DFT results

HSE06 predicts that C_Si near the interface of SiO2 on polar 4H-SiC faces, structure model 3 (in 4H-SiC, 1.6 Å from C-face SiO2/4H-SiC(000-1) interface 2, site coordinated by 4 C) (remark: one site in one model) has a net magnetic moment (spin only) in charge state -1 of 1 μB, a shortest interatomic distance from the C atom to a bonded neighbor, C, charge state -1 of 1.578 Å, an IAO charge on the carbon atom (q = -1) of 0.06 e and a Hirshfeld spin population of the most spin-polarized atom, C, charge state -1 of 0.54 μB.
rev-vdW-DF2 gives SiH3CH3 adsorbed on Si-terminated Mo3Si(110) precovered with 17.0 O per nm² (1.35 nm² cell) (remark: the surface itself rearranges; the layer rearranges into a lower form than its reference; it may split as it lands; the layer has a lower arrangement that the search missed; the search may have missed a lower arrangement of the layer; may include a further rebuilding of the surface) a smallest bond length between H of the adsorbate and Si of the surface of 1.68 Å, a C–H bond distance in the adsorbate of 1.10 Å, a C–Si bond distance in the adsorbate of 1.85 Å and a longest Si–H bond in the adsorbed species of 1.60 Å.
DD-PBE0 on HSE06 geometries gives a hydrogen–vacancy defect pair (H_i–v_O) in zircon-type ZrSiO4 (charge 0, spin 1/2, about Cs symmetry, nucleus: Zr with 7 O at 2.09 to 2.30 Å and 1 H at 2.36 Å, 3.76 Å from the atom with the most spin) (remark: hardly checked against measurements for such a metal; this charge is never the stable one; the orbital term is left out, and may be large; the isotropic part lacks core polarization) an axial hyperfine parameter b of ⁹¹Zr (defined by A∥ = a + 2b) of 6.41 MHz.
r2SCAN on HSE06 geometries gives C on Al's site next to Mg on Al's site in α-Al2O3 (space group R-3c) (charge +3, spin 3/2, about C1 symmetry, nucleus: O with 4 Al at 1.88 to 2.07 Å, 4.46 Å from the atom with the most spin) (remark: the ground state is unsure) an eQV_zz/h at the ¹⁷O nucleus of -2.41 MHz and a local spin population from Voronoi analysis of 0.240 electrons.
HSE06+D3(BJ) predicts that a twofold-coordinated O with a dangling bond (bonded to two Hf) near the a-HfO2/monolayer-MoS2 interface (depth in a-HfO2 = 1.2 Å, relative to interface 2) (remark: one site in one model; a metastable level; the defect moves or rebonds away from this site; this method missed its lab check) has an ε(+1/0) − E_VBM (monolayer MoS2) of 0.92 eV.
ωB97M-V//ωB97X-D3(BJ) gives the gas-phase ligand exchange Al(CH3)2Cl + Si(CH3)3(N(CH3)2) → Al(N(CH3)2)(CH3)2 + SiCl(CH3)3 an Eckart transmission coefficient for the highest-energy transition state at 100 °C of 1, an Eckart transmission coefficient for the highest-energy transition state at 200 °C of 1, an Eckart transmission coefficient for the highest-energy transition state at 300 °C of 1 and an Eckart transmission coefficient for the highest-energy transition state at 400 °C of 1.
DD-PBE0 on HSE06 geometries predicts that a scandium–lithium defect pair (Sc_Ga–Li_Ga) in wurtzite GaN (charge -1, spin 1/2, about C1 symmetry, nucleus: Sc with 4 N at 1.99 to 2.11 Å, part of the defect, 4.65 Å from the atom with the most spin) (remark: not checked against measurements; the sign means little, as η is near 1) has a scandium-45 quadrupole coupling constant (QCC) of 13.6 MHz.
RPBE//rev-vdW-DF2 predicts that dissociation of adsorbed Al(C2H5)2Cl into adsorbed Al(C2H5)Cl and C2H5 on the (101) surface of θ-CuAl2, Al/Cu-terminated (remark: this method puts whole depositions too far uphill) has a reaction energy at infinite separation of the adsorbed species of -0.07 eV.
optB88-vdW//rev-vdW-DF2 predicts that the decomposition of surface-bound HCHO to surface-bound HCO and H on Ir(111) with 2.9 coadsorbed PF3 per nm² (cell cross-section 1.03 nm^2) (remark: not checked against measurements) has a reaction energy at infinite separation of the adsorbed species of -0.57 eV.
HSE06 on r2SCAN geometries predicts that a Ga atom (bonded to 4 O; 2.68 Å from the defect) at an O vacancy holding one H (charge -1; as H on metal; the missing O was bonded to 1 In and 2 Ga; nearest metals Ga at 1.4 Å, Ga at 1.6 Å, In at 2.4 Å, Ga at 2.9 Å and Ga at 3.4 Å) in amorphous indium-gallium oxide (1:5 In:Ga) (remark: such values missed their lab check; a learned potential made the glass; metals trap two of the electrons, and in HSE06 such forms are almost never as stable as charge +1) has a C_Q (e²qQ/h) of ⁷¹Ga of 23.4 MHz.
ωB97X-D3(BJ) predicts that the post-reaction complex of the ligand exchange RhCl3 + In(CH3)3 → Rh(CH3)Cl2 + In(CH3)2Cl in the gas phase (multiplicity = 1) has a sum of Hirshfeld atomic charges Σq over the fragment from reactant 1 of -0.37 e.
PBEsol ΔSCF on r2SCAN+rVV10 geometries predicts that an N atom (in C2H6N; bonded to 2 C, and to Ge of the surface) of the adsorbed product of the step Zr(NMe2)4 → Zr(NMe2)3* + NMe2* on pristine p(2×2)-reconstructed Ge(100) with buckled dimers (adsorbate coverage of 0.78 per nm²) (remark: not checked against measurements; the product may have lower forms) has a N 1s core-level shift relative to N bonded to 2 C and Zr in gas-phase Zr(NMe2)4 of -0.30 eV.
r2SCAN ΔSCF on r2SCAN+rVV10 geometries gives a C atom (in C2H6InO3; bonded to 2 H, O and In) of the adsorbed product of the step O-InMe2* + O3 → O-InMe(CH2-OOOH)* (earlier: InMe3 binds at O-H and loses Me as CH4) on OH-terminated bixbyite In2O3(111) with a bridging OH density of 3.4 nm⁻² (adsorbate coverage of 0.56 per nm²) (remark: its lab check passed, but had no case like this; the product may have lower forms) an EB(C 1s) (adsorbate-free surface E_vac = 0, calibrated to one experimental line) of 289.84 eV.
r²SCAN predicts that Au on Si's site next to Sn on Si's site in diamond cubic Si (space group Fd-3m) (in its lowest form at each charge) (remark: the spin is unsure) has an Ω_rel at q = 0 of 13.9 Å3, a min. slope of formation energy vs. (001) biaxial tensile strain across orientational variants of the defect, charge 0 of -166 meV/%, an upper bound over defect orientations of the formation energy change per unit tensile biaxial strain in the (001) plane, defect charge 0 of -77 meV/%, a dE_f/dε for uniaxial stress ∥ [110] (ε > 0 in tension, q = 0, min. over orientations) of -148 meV/% and a strain derivative of the defect formation energy for uniaxial stress along [110] (tensile strain positive), charge state 0, maximum over defect orientations of -3 meV/%.
r2SCAN on HSE06 geometries predicts that a substitutional tantalum impurity at the titanium site (Ta_Ti) in rutile TiO2 (charge 0, spin 1/2, about C2v symmetry, nucleus: Ti with 6 O at 1.92 to 2.00 Å, 3.56 Å from the atom with the most spin, mean of 2 alike) (remark: hardly checked against measurements for such a metal; the defect's images may have set the spin's place; the orbital term is left out, and may be large; in a test radical the isotropic part was over 25% off the all-electron value) has a dipolar hyperfine constant T for ⁴⁷Ti (A∥ = a_iso + 2T) of -0.39 MHz.
GGA-PBEsol predicts that polar orthorhombic (Pca21) HfO2 with Mg on 3.12% of the cation sites and Ta on 6.25% of the cation sites (stress-free, one quasi-random Hf29Ta2MgO64 cell, lowest unconstrained path found for polarization reversal in 32 formula units) (remark: not checked against measurements) has a polarisation switching barrier of 54.9 meV per formula unit.
r2SCAN+rVV10 gives a single Ti atom adsorbed on free-standing monolayer 2H-WSe2 under −2% biaxial strain (remark: the same atoms are lower as another defect; not checked against measurements) an E_form of the neutral defect relative to bulk hcp Ti of 3.34 eV.
LAK on r2SCAN geometries gives GaP (F-43m) with 6.25% of the Ga atoms replaced by Cd (1.5×10²¹ cm⁻³) (periodic neutral impurities, r2SCAN lattice of the undoped host, spin-orbit coupling neglected) (remark: not checked against measurements) a free-hole-to-acceptor ratio p/NA of 1.
PBEsol on r2SCAN+rVV10 geometries gives a free-standing (100) film of 6 cation layers cut from polar orthorhombic (Pca21) ZrO2 (polar axis c, 1×2 cell, bare, doped with 1 Y for Zr and 1 interstitial H per 51 Å² cell, dopants in the second cation layer) (remark: the same calculation in r2SCAN+rVV10 missed its lab check; the doped film is only metastable; includes a move of the H to the surface; the doped film is only metastable with the dopants in the middle) a segregation energy ΔE_seg (zero for Y at the film centre, negative = more stable) of -0.970 eV per Y.
rev-vdW-DF2 gives the dissociation of adsorbed Ni(CH2CHCH2)2 into adsorbed Ni(CH2CHCH2) and CH2CHCH2 on Si-terminated NiSi2(111) with 7.8 preadsorbed Cl atoms per nm² (cell cross-section 1.15 nm^2) (remark: this method missed its lab check on clean surfaces' barriers; the surface itself rearranges; the layer rearranges into a higher form than its reference, and a lower one may exist) an apparent activation energy relative to the gas-phase reactant of 0.45 eV.
LAK on r2SCAN geometries predicts that SnO2 (P42/mnm) heavily doped with I to 1.7×10²¹ cm⁻³ (3.12% substitution of O) (supercell with periodic neutral dopants, lattice constants from r2SCAN for the undoped host, m site, no spin-orbit) (remark: the same calculation in HSE06 missed its lab check; the host is distorted throughout the cell; another form is close in energy, and other methods may prefer it) has a Moss–Burstein shift from rigid-band filling of the pure host to the same electron concentration of 1.776 eV, an optical mass for the same number of electrons added to the frozen bands of the undoped host of 0.454 m_0 and an unscreened intraband plasma energy ħω_p of the dopant-free host with the Fermi level rigidly shifted to the same electron density of 2.29 eV.
r2SCAN+rVV10 gives the band of the torsion of CH3 bonded to C (the lower in wavenumber of 2 such; one mode per cell) at the reacting site after the step SiH3(NiPr2) → SiH3* + NiPr2* on bare Ru(0001) (1.0 nm² cell) (remark: such values missed their lab check in r2SCAN+rVV10; the product may have lower forms) a harmonic normal-mode frequency of 310 cm⁻¹ and a harmonic wavenumber ν̃ of the deuterated analogue (D instead of H) of 242 cm⁻¹.
LDA predicts that w-ZnS:Ca with Ca at 4.17% of cation sites (0 GPa, Zn46Ca2S48 quasirandom supercell, single configuration) (remark: not checked against measurements) has a √(C33^D/ρ) of 5.85 km s⁻¹.
r2SCAN+rVV10 gives Cu on In's site in zinc-blende InP (space group F-43m) a copper Bader net charge at a total defect charge of -1 of 0.36 e and a copper Bader net charge at a total defect charge of -2 of 0.30 e.